Ti-Pt-Ga compound TiPtGa in #194 / r2SCAN+rVV10 / ΔH_f: -0.90 eV/atom
NaNdS2 in R-3m / DFT-r2SCAN / volume: 24.5 Å^3/atom